Calculated properties

copper gallium selenide (P4/mmm) (+1.5% uniaxial strain along [001]) was studied in PET-MAD-S 1.6 (machine-learned potential), where its energy relative to the unstrained cell equals 1.118 meV/atom and its uniaxial stress, positive in tension equals 1.284 GPa. HfZrNbN3 (I4mm) (+1.6% biaxial strain in the (001) plane, other dimensions held) was studied in PET-MAD-S 1.6 (machine-learned potential), where its energy relative to the unstrained cell equals 10.85 meV/atom and its mean in-plane stress, positive in tension equals 8.920 GPa. β-BiI (C2/m) (+2% uniaxial strain along [100]) was studied in PBE+D3(BJ), where its energy relative to the unstrained cell equals 0.660 meV/atom and its uniaxial stress, positive in tension equals 0.267 GPa. AgCu4 (C2/m) (+2% biaxial strain in the (100) plane) was studied in EAM (force field), where its energy relative to the unstrained cell equals 3.005 meV/atom and its mean in-plane stress, positive in tension equals 0.984 GPa. Within r²SCAN0, ScSnGeSbSe5 (P3m1) (-1% biaxial strain in the (0001) plane) (remark: doubtful: it includes the strain energy of another functional's geometry) is found to have an energy relative to the unstrained cell of -3.629 meV/atom. Within PET-OMAD-S+D3(BJ) (machine-learned potential), Ba2TiSnO6 (P4/mmm) (+3% uniaxial strain along [100], other dimensions held) is found to have an energy relative to the unstrained cell of 10.79 meV/atom and a uniaxial stress, positive in tension of 8.556 GPa. SnMoO4 (Cmmm) (+1.5% biaxial strain in the (001) plane, other dimensions held) was studied in MACE-MPA-0 (machine-learned potential), where its energy relative to the unstrained cell equals 6.212 meV/atom and its mean in-plane stress, positive in tension equals 5.114 GPa. Au5Ag (P2/m) (+2.4% biaxial strain in the (001) plane, other dimensions held) was studied in PBEsol (remark: doubtful), where its energy relative to the unstrained cell equals 22.69 meV/atom. Within PBE, a free-standing 2D crystal of GST-124 (+3% biaxial strain in its plane) is found to have an energy relative to the unstrained cell of 12.03 meV/atom and a mean in-plane stress, positive in tension of 2.823 N/m. Within MACE-MPA-0 (machine-learned potential), Sn3Ge6Si (R3m) (+1% biaxial strain in the (0001) plane, other dimensions held) is found to have an energy relative to the unstrained cell of 2.206 meV/atom and a mean in-plane stress, positive in tension of 1.294 GPa. Within MACE-MPA-0+D3(BJ) (machine-learned potential), Mg2SiGeO6 (R3) (+1% biaxial strain in the (0001) plane) is found to have an energy relative to the unstrained cell of 2.782 meV/atom and a mean in-plane stress, positive in tension of 4.713 GPa. Within PBE+D3, SnGeO4 (P-421m) (+3.38% shear strain between [100] and [001]) is found to have an energy relative to the unstrained cell of 3.608 meV/atom and a shear stress of 2.989 GPa. MgZnSiO4 (I212121) (+1.5% uniaxial strain along [010]) was studied in rigid-ion Morse (force field), where its energy relative to the unstrained cell equals 0.414 meV/atom and its uniaxial stress, positive in tension equals 0.778 GPa. CuCd (Pm-3m) (+1.5% biaxial strain in the (001) plane) was studied in PET-OMat-S (machine-learned potential), where its energy relative to the unstrained cell equals 0.903 meV/atom and its mean in-plane stress, positive in tension equals 0.634 GPa. Ge2Sn (P3m1) (-2.25% biaxial strain in the (0001) plane, other dimensions held) was studied in PET-MAD-S 1.6 (machine-learned potential), where its energy relative to the unstrained cell equals 10.62 meV/atom and its mean in-plane stress, positive in tension equals -2.918 GPa. Within PBEsol, Ba2ZrTiO6 (Fm-3m) (+1% uniaxial strain along [110]) is found to have an energy relative to the unstrained cell of 1.096 meV/atom and a uniaxial stress, positive in tension of 2.539 GPa. SnSi5C6 (C2) (+2.4% biaxial strain in the (100) plane) was studied in SevenNet-0 (machine-learned potential), where its energy relative to the unstrained cell equals 17.27 meV/atom and its mean in-plane stress, positive in tension equals 9.937 GPa. Within CHGNet 0.3.0 (machine-learned potential), bismuth antimonate (Cmmm) (+2.4% uniaxial strain along [001]) is found to have an energy relative to the unstrained cell of 4.032 meV/atom and a uniaxial stress, positive in tension of 3.811 GPa. Within PET-OMat-S (machine-learned potential), 10H-zinc(II) sulfide (P63mc) (-1.5% biaxial strain in the (10-10) plane) is found to have an energy relative to the unstrained cell of 3.790 meV/atom and a mean in-plane stress, positive in tension of -2.009 GPa. lanthanum aluminum germanide (I41md) (-0.75% uniaxial strain along [110]) was studied in PET-OMat-S (machine-learned potential), where its energy relative to the unstrained cell equals 0.503 meV/atom and its uniaxial stress, positive in tension equals -0.936 GPa. Within SevenNet-l3i5 (machine-learned potential), γ-magnesium dihydride (Pbcn) (-1% biaxial strain in the (001) plane) is found to have an energy relative to the unstrained cell of 0.550 meV/atom and a mean in-plane stress, positive in tension of -0.889 GPa. Within r2SCAN, SnSi3C2Ge2 (Pmm2) (+2.4% biaxial strain in the (001) plane) (remark: doubtful) is found to have an energy relative to the unstrained cell of 2.317 meV/atom. Cr2SbTe (P-6m2) (+2.4% biaxial strain in the (0001) plane, other dimensions held) was studied in SevenNet-0 (machine-learned potential), where its energy relative to the unstrained cell equals 7.856 meV/atom and its mean in-plane stress, positive in tension equals 2.339 GPa. Within PET-OMat-S (machine-learned potential), cubic indium(III) nitride (+3% uniaxial strain along [110], other dimensions held) is found to have an energy relative to the unstrained cell of 9.312 meV/atom and a uniaxial stress, positive in tension of 5.992 GPa. Ba2PCl (R-3m) (+1.6% uniaxial strain along [11-20]) was studied in r2SCAN, where its energy relative to the unstrained cell equals 1.167 meV/atom and its uniaxial stress, positive in tension equals 0.742 GPa. Within PET-OMat-S (machine-learned potential), alpha-silver aluminum oxide (-2.4% uniaxial strain along [0001]) is found to have an energy relative to the unstrained cell of 8.883 meV/atom and a uniaxial stress, positive in tension of -10.70 GPa. La2YLuO6 (P21/c) (+3% biaxial strain in the (001) plane) was studied in PBE (remark: doubtful), where its energy relative to the unstrained cell equals 18.91 meV/atom. Within optB88-vdW, BaPbSn2O6 (Amm2) (+2% biaxial strain in the (001) plane) is found to have an energy relative to the unstrained cell of 9.264 meV/atom and a mean in-plane stress, positive in tension of 4.787 GPa. Within GFN1-xTB (tight binding), Si3Ge2Sn (P3m1) (-0.5% uniaxial strain along [0001]) is found to have an energy relative to the unstrained cell of 0.225 meV/atom and a uniaxial stress, positive in tension of -0.592 GPa. cubic spinel zinc gallium oxide (+3.6% uniaxial strain along [111], other dimensions held) was studied in PBEsol, where its energy relative to the unstrained cell equals 13.01 meV/atom and its uniaxial stress, positive in tension equals 11.30 GPa. Within PBEsol, Ba2LaNbO6 (C2/m) (-1% biaxial strain in the (001) plane) is found to have an energy relative to the unstrained cell of 1.899 meV/atom and a mean in-plane stress, positive in tension of -1.774 GPa. TiCrN2 (P3m1) (-0.75% uniaxial strain along [0001]) was studied in PET-OMat-S (machine-learned potential), where its energy relative to the unstrained cell equals 0.097 meV/atom and its uniaxial stress, positive in tension equals 0.059 GPa.